Q: What does PBEsol ΔSCF on r2SCAN+rVV10 geometries give for a surface O atom (bonded to H and 2 Al; donating an H bond to Cl; 2.4 Å below the adsorbate-free surface's top heavy atom) beside intact adsorbed AlMe2Cl on Al₂O₃ (amorphous, 7.2 surface OH per nm²) (coverage 0.90 × 10¹⁴ cm⁻²) (remark: its lab check passed, but had no case like this; one small patch, and a learned potential made the glass; the surface is metastable, as it has a lower form; a bond of the surface opens)?
A: The binding energy Eb of the oxygen 1s level with respect to the vacuum level of the surface without adsorbates (calibrated to one measured line) is 538.22 eV and the ΔBE(O 1s) vs. the substrate peak is 2.18 eV.

Task: estimate the r2SCAN ΔSCF on r2SCAN+rVV10 geometries result for an O atom (in C2H3O; bonded to C, and to Ir of the surface) of reacted acetic acid (split into C2H3O (on Ir and O) and OH (on Ir)) on Ir(111) with a quarter monolayer of O adsorbed at fcc hollows in a (2×2) pattern (coverage 0.98 × 10¹⁴ cm⁻²) (remark: other products may be lower).
Answer: O 1s binding energy (referenced to the Fermi level, calibrated to one measured line) 531.17 eV

Task: estimate the r2SCAN ΔSCF on r2SCAN+rVV10 geometries result for a surface O atom (bonded to 4 Hf; 3.0 Å below the surface's top heavy atom; one of 6 alike) of hydroxylated monoclinic HfO2(-111), with 2.3 terminal OH, 2.3 bridging OH and 2.3 H2O per nm² (remark: its lab check passed, but had no case like this).
Answer: O 1s ionization potential (IP, relative to vacuum, aligned to one experimental line) 535.10 eV, ΔBE(O 1s) vs. the substrate peak 0.36 eV, O 1s core-level shift excluding final-state screening, relative to the same line of the substrate 0.28 eV and O 1s core-level shift from the substrate line (final-state part only) 0.08 eV

Q: What does PBEsol ΔSCF on r2SCAN+rVV10 geometries give for an O atom (in C5H8O2; bonded to H and C; donating an H bond to O) of reacted acetylacetone (enol) (inserted into a surface Ge-Si bond) on Si0.5Ge0.5(100), with OH on each dimer's Si and H on its Ge, on alternate sides of the row (coverage 0.82 per nm²) (remark: one random arrangement of the alloy; other products may be lower)?
A: The binding energy Eb of the oxygen 1s level with respect to the vacuum level of the surface without adsorbates (calibrated to one measured line) is 537.34 eV.

Task: estimate the r2SCAN ΔSCF on r2SCAN+rVV10 geometries result for a surface O atom (bonded to Si, and to Si of the adsorbate; 0.4 Å below the adsorbate-free surface's top heavy atom) beside the adsorbed product of the step O-H* + SiMe2(NMe2)2 → O-SiMe2(NMe2)* + HNMe2 on SiO₂ (amorphous, 4.1 surface OH per nm²) (coverage 0.69 × 10¹⁴ cm⁻²) (remark: its lab check passed, but had no case like this; one small patch, and a learned potential made the glass; the surface is metastable, as it has a lower form; the product may have lower forms).
Answer: binding energy Eb of the oxygen 1s level with respect to the vacuum level of the surface without adsorbates (calibrated to one measured line) 537.92 eV, ΔBE(O 1s) vs. the substrate peak -0.29 eV, O 1s core-level shift excluding final-state screening, relative to the same line of the substrate -0.29 eV and O 1s core-level shift from the substrate line (final-state part only) 0.00 eV

Task: estimate the r2SCAN ΔSCF on r2SCAN+rVV10 geometries result for a surface O atom (bonded to H and 2 Ti, and to Ti of the adsorbate; 1.2 Å below the adsorbate-free surface's top heavy atom) beside the adsorbed product of the step O-Ti(OiPr)3* + H2O → O-Ti(OH)(OiPr)2* + iPrOH (earlier: Ti(OiPr)4 binds at O-H and loses OiPr as iPrOH) on hydroxylated anatase TiO2(001), with 4.7 terminal OH per nm² (coverage 0.78 per nm²) (remark: its lab check passed, but had no case like this; the real surface's full reconstruction is left out; the product may have lower forms).
Answer: binding energy Eb of the oxygen 1s level with respect to the vacuum level of the surface without adsorbates (calibrated to one measured line) 537.20 eV, ΔBE(O 1s) vs. the substrate peak 1.55 eV, O 1s core-level shift excluding final-state screening, relative to the same line of the substrate 0.39 eV and O 1s core-level shift from the substrate line (final-state part only) 1.16 eV

Q: What does r2SCAN ΔSCF give for an O atom (bonded to 2 Si at 1.60 to 1.62 Å with an angle of 157°; 3.8 Å into the amorphous SiO2 from the electrode's outer plane) in a stack of amorphous SiO₂ film with Ru(0001) top and bottom electrodes and 1.1 × 10¹⁴ cm⁻² of extra oxygen (remark: atoms' shifts narrowly missed their lab check; one small model of the interface; the oxide's binding energies are probably too high)?
A: The O 1s binding energy relative to the Fermi level, calibrated to one measured line is 532.13 eV.

Task: estimate the HSE06 ΔSCF on r2SCAN+rVV10 geometries result for an O atom (bonded to O and Ga of the surface) of adsorbed atomic O on InGaZnO₄ (amorphous, 6.9 surface OH per nm²) (coverage 0.86 × 10¹⁴ cm⁻²) (remark: its lab check passed, but had no case like this; one small patch, and a learned potential made the glass; the surface is metastable, as it has a lower form; a bond of the surface opens; less sure, as electrons probably drifted into a level that the hole pulls down).
Answer: binding energy Eb of the oxygen 1s level with respect to the vacuum level of the surface without adsorbates (calibrated to one measured line) 536.46 eV and ΔBE(O 1s) vs. the substrate peak 1.93 eV

Q: What does PBEsol ΔSCF on r2SCAN+rVV10 geometries give for an O atom (in OH; bonded to H, and to 3 Mo of the surface; one of 2 alike) of reacted H2O2 (split into 2 × OH (on Mo)) on Mo(110), with half a layer of O in threefold hollows (2×1) (coverage 0.89 per nm²) (remark: other products may be lower)?
A: The O 1s binding energy (referenced to the Fermi level, calibrated to one measured line) is 532.25 eV.

Task: estimate the r2SCAN ΔSCF on r2SCAN+rVV10 geometries result for an O atom (in C2H4O; bonded to H and C, and to W of the surface) of reacted acetic acid (split into C2H4O (on W) and O (on W)) on pristine tungsten (110) substrate (coverage 0.88 × 10¹⁴ cm⁻²) (remark: its lab check passed, but had no case like this; other products may be lower).
Answer: O 1s binding energy (referenced to the Fermi level, calibrated to one measured line) 532.85 eV

Task: estimate the PBEsol ΔSCF on r2SCAN+rVV10 geometries result for a surface O atom (bonded to 2 Ru, and to Si of the adsorbate; 0.5 Å above the adsorbate-free surface's top heavy atom) beside reacted Si2Cl6 (split into Cl4Si2 (on O and Ru) and 2 × Cl (on Ru)) on Ru(0001) surface with a 1/4 ML p(2×2) oxygen adlayer in hcp hollow sites (coverage 0.99 × 10¹⁴ cm⁻²) (remark: its lab check passed, but had no case like this; other products may be lower).
Answer: O 1s binding energy (referenced to the Fermi level, calibrated to one measured line) 530.73 eV

Task: estimate the r2SCAN ΔSCF on r2SCAN+rVV10 geometries result for an O atom (bonded to C, and to Si of the surface) of intact adsorbed acetic acid on bare Si(100), with buckled dimers (p(2×2)) (coverage 0.85 per nm²).
Answer: binding energy Eb of the oxygen 1s level with respect to the vacuum level of the surface without adsorbates (calibrated to one measured line) 536.12 eV

Q: What does RPBE ΔSCF on r2SCAN+rVV10 geometries give for an O atom (in CO; bonded to C) of reacted COS (split into CO (on Co) and S (on Co and Si)) on clean CoSi₂(111) with the surface stacking sequence Si/Co/Si (coverage 0.91 × 10¹⁴ cm⁻²) (remark: its lab check passed, but had no case like this; other products may be lower)?
A: The O 1s binding energy (referenced to the Fermi level, calibrated to one measured line) is 531.95 eV.

Task: estimate the r2SCAN ΔSCF on r2SCAN+rVV10 geometries result for a surface O atom (bonded to 3 Ti; accepting an H bond from N; 0.1 Å below the adsorbate-free surface's top heavy atom) beside reacted SiMe2(NMe2)2 (turned into C6H19N2Si (with H from the slab, with no bond to the surface)) on (111) surface of TiN with a full oxygen overlayer where the next nitrogen layer would lie and hydrogen on every third oxygen atom (coverage 1.08 × 10¹⁴ cm⁻²) (remark: its lab check passed, but had no case like this; an idealized termination; other products may be lower; the hole is probably overscreened in this small cell).
Answer: O 1s binding energy (referenced to the Fermi level, calibrated to one measured line) 530.45 eV

Q: What does r2SCAN ΔSCF on r2SCAN+rVV10 geometries give for an O atom (bonded to N, and to Ru of the surface) of intact adsorbed Co(CO)3(NO) on bare RuAl(110) surface (coverage 1.00 × 10¹⁴ cm⁻²) (remark: its lab check passed, but had no case like this; at best metastable, as a reacted form is lower)?
A: The O 1s binding energy (referenced to the Fermi level, calibrated to one measured line) is 530.82 eV.

Q: What does r2SCAN ΔSCF on r2SCAN+rVV10 geometries give for an O atom (bonded to H and C, and to Zr of the surface; donating an H bond to O) of intact adsorbed EtOH on hydroxylated monoclinic ZrO2(-111), with 4.5 bridging OH per nm² (coverage 0.75 per nm²) (remark: its lab check passed, but had no case like this; a bond of the surface opens)?
A: The binding energy Eb of the oxygen 1s level with respect to the vacuum level of the surface without adsorbates (calibrated to one measured line) is 537.20 eV, the ΔBE(O 1s) vs. the substrate peak is 2.54 eV, the O 1s core-level shift excluding final-state screening, relative to the same line of the substrate is 1.33 eV and the O 1s core-level shift from the substrate line (final-state part only) is 1.21 eV.